HgRbSb [P6₃/mmc] by r2SCAN+rVV10 -> lightness (L*) 69, CIELAB a* -3, color parameter b* -4, CIELAB chroma C* 5